{"compound": "Mo₆CsTe₇", "space_group": "R3̄", "method": "r2SCAN", "formation enthalpy [eV atom⁻¹]": -0.47}
{"compound": "C₁₂N₂Br₂F₈", "space_group": "P2₁/c", "system": "(100) surface", "method": "r2SCAN+D4", "E_vac − E_VBM [eV]": 5.90}
{"compound": "Mn₂CrB₄", "space_group": "Immm", "method": "r2SCAN", "V/N [Å³/atom]": 8.1}
{"compound": "Ni2Ge3O8", "space_group": "C2/m", "method": "r2SCAN+U", "bulk modulus B0 [GPa]": 169}
{"compound": "MnMgGe", "space_group": "P6̄2m", "method": "r2SCAN", "shear modulus μ [GPa]": 39, "Young's modulus of elasticity [GPa]": 97}
{"compound": "cubic ZnSe", "method": "G₀W₀@HSE06", "smallest direct quasiparticle gap from G0W0 on top of HSE06 [eV]": 3.00, "minimum direct gap minus fundamental gap (G0W0 on HSE06) [eV]": 0.00, "experiment": "band gap = 2.82 eV (zincblende, direct)"}
{"compound": "Na₂Te₄O₉", "space_group": "P1̄", "method": "r2SCAN", "bulk modulus B0 [GPa]": 31}
{"compound": "L12 Pd₃Fe", "space_group": "Pm3̄m", "method": "r2SCAN", "V/N [Å³/atom]": 14.4}
{"compound": "Rh₃Cr₂", "space_group": "I4/mmm", "system": "(105) surface", "method": "r2SCAN", "surface energy σ [J/m2]": 2.10}
{"compound": "NaK₄Cl₅", "space_group": "R3̄m", "method": "r2SCAN+rVV10", "magnetization M [μB per atom]": 0.00}
{"compound": "AlMnLiF₆", "space_group": "P321", "method": "r2SCAN+rVV10", "remark": "the magnetic order is undecided", "maximum local magnetic moment [Bohr magnetons]": 4.22, "magnetization [T]": 0.20, "energy of the lowest non-ferromagnetic order relative to the ferromagnetic state [meV per magnetic atom]": 0.0}
{"compound": "BiScSe3", "space_group": "Pnma", "method": "Slack's formula on rev-vdW-DF2's elastic constants", "κ_lat at 300 K from Slack's equation [W m⁻¹ K⁻¹]": 0.8}
{"compound": "Pb₂TiZr₃N₂", "space_group": "P3m1", "method": "r2SCAN", "formation enthalpy [eV atom⁻¹]": -1.08}
{"compound": "PbCa₂O₄", "space_group": "Pbam", "method": "r2SCAN+rVV10", "crystallographic density Dx [g/cm3]": 6.10, "energy above the lowest-energy combination of other phases [meV/atom]": -46, "atomisation energy per atom [eV atom⁻¹]": 5.11}
{"compound": "InBa₃As₃", "space_group": "Pnma", "method": "r2SCAN+rVV10", "bulk modulus B0 [GPa]": 35}
{"compound": "Ga₄Pb₃O₁₂", "space_group": "P1̄", "method": "r2SCAN", "crystallographic density Dx [g/cm3]": 8.29, "energy above the lowest-energy combination of other phases [meV/atom]": 102, "atomisation energy per atom [eV atom⁻¹]": 4.29}
{"compound": "Rb2CrSe3", "space_group": "C2/c", "method": "r2SCAN", "crystallographic density Dx [g/cm3]": 4.03, "energy above the lowest-energy combination of other phases [meV/atom]": 45, "atomisation energy per atom [eV atom⁻¹]": 3.15}
{"compound": "Ba2NiWO6", "space_group": "Fm-3m", "method": "r2SCAN+U", "formation enthalpy [eV atom⁻¹]": -2.62}
{"compound": "SrGeTeO6", "space_group": "P312", "method": "r2SCAN", "formation enthalpy [eV atom⁻¹]": -1.97}
{"compound": "anti-PbCl2-type Rb₂S", "system": "(010) surface", "method": "r2SCAN", "surface energy σ [J/m2]": 0.28}
{"compound": "Ir₃Fe", "space_group": "P6̄m2", "method": "r2SCAN", "shear modulus μ [GPa]": 137, "Young's modulus of elasticity [GPa]": 357}
{"compound": "P₄Se₅", "space_group": "Pna2₁", "method": "r2SCAN+D4", "crystallographic density Dx [g/cm3]": 3.31, "energy above the lowest-energy combination of other phases [meV/atom]": 55}
{"compound": "AlGa₂Mn₅", "space_group": "I4/mmm", "method": "r2SCAN", "formation enthalpy [eV atom⁻¹]": -0.20}
{"compound": "ZnMnSb", "space_group": "P2₁/m", "method": "r2SCAN", "crystallographic density Dx [g/cm3]": 7.09, "energy above the lowest-energy combination of other phases [meV/atom]": 38, "electronic density of states at the Fermi level N(EF) [per eV per atom]": 0.40, "experiment": "ZnMnSb (ZrSiSe type, P4/nmm): density = 7.11 g/cm³ (refined occupancies Mn 0.889, Zn 0.942, X-ray diffraction)"}
{"compound": "Li₂S₂O₇", "space_group": "Pnma", "method": "r2SCAN", "magnetization M [μB per atom]": 0.00}
{"compound": "SnAl₂O₄", "space_group": "Ama2", "system": "(211) surface", "method": "r2SCAN+rVV10", "remark": "may be polar", "surface energy σ [J/m2]": 1.34}
{"compound": "SnZnGd", "space_group": "P6₃/mmc", "method": "r2SCAN", "formation enthalpy [eV atom⁻¹]": -0.66}
{"compound": "LaCCl", "space_group": "C2/m", "system": "compare: mixture", "method": "BEEF-vdW against the same mixture relaxed again", "reaction energy for formation from competing phases with the BEEF-vdW functional [meV/atom]": 3}
{"compound": "Cu₃BaO₄", "space_group": "Cmmm", "method": "r2SCAN", "remark": "the magnetic order is undecided", "maximum local magnetic moment [Bohr magnetons]": 0.56, "magnetization [T]": 0.10}
{"compound": "Fe₇Sc₃B₂", "space_group": "R3̄m", "method": "r2SCAN", "shear modulus μ [GPa]": 89, "Young's modulus of elasticity [GPa]": 222}
{"compound": "AlFeLiH₆", "space_group": "R3", "method": "HSE06", "calculated Eg [eV]": 3.23}
{"compound": "CoY₃O₆", "space_group": "Cmc2₁", "method": "HSE06", "calculated minimum direct energy gap [eV]": 3.35, "crystallographic density Dx [g/cm3]": 5.30, "energy above the lowest-energy combination of other phases [meV/atom]": 24}